Computed values

(La, Na) co-doped Ruddlesden-Popper Sr3Ti2O7 (2 La and 2 Na on Sr sites per 2 formula units), lowest arrangement found, stress-free, space group Cc | r2SCAN+rVV10 (remark: not checked against measurements) | average Na bond length: 2.650 Å | shortest Na–X bond (X = any bonded atom): 2.469 Å | ECoN(Na): 8 | maximum displacement of sodium atoms from their ideal sites: 0.12 Å | average La bond length: 2.631 Å | shortest La–X bond (X = any bonded atom): 2.453 Å